Computed values

Formula & Space group & Theory & Remark & ΔH$_f$ [eV per atom] \\
\hline
tetragonal Cs$_4$Ca$_4$AsPSb$_2$ & I4mm & r²SCAN & - & -1.01 \\
hexagonal MgLaRu & P$\bar{6}$2m & HSE & doubtful: it includes the strain energy of another functional's geometry & -0.19 \\
BaAl2Si2 & I4/mmm & LDA & doubtful: it includes the strain energy of another functional's geometry & -0.39 \\
monoclinic Fe$_4$Pt$_3$Ni & C2/m & SevenNet-0 (machine-learned potential) & - & -0.14 \\
monoclinic Ni$_3$RuCo$_4$Si$_3$Ge & Pm & HSE & doubtful & -0.41 \\
hexagonal MgLa$_3$AlS$_7$ & P6$_3$ & PET-OMat-S (machine-learned potential) & - & -1.88 \\
orthorhombic NbGeTe$_4$ & Cmc2$_1$ & r2SCAN+D3(BJ) & - & -0.27 \\
orthorhombic BiGaO$_3$ & Pmc2$_1$ & HSE & - & -1.50 \\
hexagonal HfWN$_2$ & P$\bar{6}$ & PET-MAD-S 1.6 (machine-learned potential) & - & -1.07 \\
Ga5P2As3 & Imm2 & WC & doubtful: it includes the strain energy of another functional's geometry & -0.33 \\
TaMo4Se10 & P1 & r2SCAN+D3(BJ) & - & -0.78 \\
TaPd9Sb2 & P4/mmm & LDA & doubtful: it includes the strain energy of another functional's geometry & -0.39 \\